| Formula | Symmetry | System | Theory | Remark | Result |
|---|---|---|---|---|---|
| trigonal Ba$_{3}$CdTa$_{2}$O$_{9}$ (barium cadmium tantalate) | P-3m1, No. 164 | W at the Ta position (W$_\text{Ta}$) | r²SCAN with HSE06 band edges | further charges may be stable | E(0/+) - E$_{VBM}$ 4.02 eV; E$_{CBM}$ - E(0/+) 1.07 eV; E(−/0) - E$_{VBM}$ 4.36 eV; E$_{CBM}$ - E(−/0) 0.74 eV; E(2−/−) - E$_{VBM}$ 4.60 eV; E$_{CBM}$ - E(2−/−) 0.50 eV |
| rhombohedral Co$_{3}$IrSb$_{12}$ | R-3, No. 148 | iridium-193 Mössbauer spectra | r2SCAN meta-GGA | - | nuclear quadrupole splitting of Ir -0.50 mm/s; Ir-site V$_{zz}$ -3.26 ×10²¹ V/m²; η$_{Q}$(Ir) 0.00 |
| rhombohedral Ti$_{2}$Cr$_{3}$Mn | R-3m, No. 166 | - | r²SCAN + SOC | - | orbital moment μ$_{L}$ of Mn for spins parallel to the c axis -0.003 μB; m$_{orb}$(Mn) for M ∥ a 0.001 μB |
| glassy Si–Sb–S (11 at.% Si, 9 at.% Sb and 80 at.% S) | - | - | HSE06 hybrid DFT | a learned potential made the glass; the network and its density may be an artifact of the potential | theoretical electronic gap not counting tail states 3.223 eV |
| orthorhombic Mg$_{2}$Ir$_{2}$Ge | Immm, No. 71 | - | r2SCAN meta-GGA | - | absolute value of eQV_zz/h at the iridium nucleus 720 MHz; highest nuclear quadrupole resonance frequency of iridium 360 MHz |
| triclinic C$_{10}$H$_{10}$O$_{3}$ | P-1, No. 2 | - | r²SCAN+rVV10 shifted to the HSE06 gap | - | Abbe number V$_{d}$ 7.6 |
| LiAlSe2 | Pna21, #33 | - | r2SCAN meta-GGA | - | refractive index for light polarized along the a axis 2.144; index of refraction for c-polarized light 2.151 |
| Ti2Ni2IrPtGa2 | Pm | - | r2SCAN meta-GGA | - | average QTAIM charge of Ti 1.50 e; average QTAIM charge of Ni -0.32 e; average QTAIM charge of Ir -1.50 e; average QTAIM charge of Pt -1.44 e; average QTAIM charge of Ga 0.29 e |
| monoclinic IrSi$_{3}$P$_{3}$ | P2$_{1}$, No. 4 | - | HSE06 + SOC | - | ratio of electrical conductivity to relaxation time at 900 K without doping 5e-05 ×10¹⁸ per Ω m s |
| orthorhombic Mn$_{3}$PdAl$_{4}$ | Pmmm, No. 47 | - | r²SCAN + SOC | - | m$_{orb}$(Pd) for M ∥ a 0.011 μB |
| tetragonal Sc$_{2}$FeAu | P4/mmm, No. 123 | gold-197 Mössbauer spectra | r2SCAN meta-GGA | - | nuclear quadrupole splitting of Au -1.93 mm/s; Au-site V$_{zz}$ -18.2 ×10²¹ V/m²; η$_{Q}$(Au) 0.00 |
| swedenborgite NaBe$_{4}$SbO$_{7}$ | - | holes | HSE06 + SOC | - | (S²σ/τ)_max at T = 600 K 25 ×10¹⁰ W/(m K² s); (S²σ/τ)_max at T = 900 K 29 ×10¹⁰ W/(m K² s) |
| orthorhombic IrPtSn$_{2}$ | Pmma, No. 51 | - | r2SCAN meta-GGA | - | Ir-site V$_{zz}$ -30.2 ×10²¹ V/m²; η$_{Q}$(Ir) 0.01; absolute value of eQV_zz/h at the iridium nucleus 596 MHz; highest nuclear quadrupole resonance frequency of iridium 298 MHz; Pt-site V$_{zz}$ -23.4 ×10²¹ V/m²; η$_{Q}$(Pt) 0.08 |
| V2MoPd | P4/mmm | - | r²SCAN + SOC | - | magnetic anisotropy energy density -0.18 MJ/m³; magnetic anisotropy ΔE -0.032 meV per magnetic atom |
| tetragonal Ca$_{5}$Al$_{2}$Sb | I4/mcm, No. 140 | antimony-121 Mössbauer spectra | r2SCAN meta-GGA | - | Sb isomer shift relative to InSb 1.16 mm/s; e²qQ for Sb 0.05 mm/s; Sb-site V$_{zz}$ -0.112 ×10²¹ V/m²; η$_{Q}$(Sb) 0.00 |
| CrSnO2 | R-3m | - | r²SCAN+U | - | T$_{lum}$ (film thickness 10 nm) 56 % |